Within DFT (PBEsol), the (110) face of CsCl-type CsH (Pm-3m) (16.3 Å thick layer) (remark: doubtful: it includes the strain energy of another functional's geometry) is found to have a surface energy γ of 0.19 J m-2.
Within r2SCAN meta-GGA, the (100) face of CsAg₃S₂ (C2/m) (7.3 Å thick layer) is found to have an electron affinity χ of 2.88 eV.
Within DFT (PBEsol), the (010) face of Al₆P₄SbAs (Cm) (11.9 Å thick layer) is found to have an ionization energy of 5.09 eV.
Within DFT (PBE), the (110) face of IrNi₂Au (Pmmm) (6.5 Å thick layer) (remark: doubtful) is found to have a magnetic moment per atom of 0.39 Bohr magnetons per atom.